{"compound": "Ag4InBi", "space_group": "F-43m", "system": "Al substituting for In, 1 in 4", "method": "r²SCAN", "ΔE_sub [eV]": 0.66}
{"compound": "MgHf2Pd9", "space_group": "P4/mmm", "system": "neutral Pd-on-Hf antisite, 24-atom cell", "method": "r²SCAN", "density of states within about 0.4 eV of the Fermi energy [states/eV per atom]": 0.701}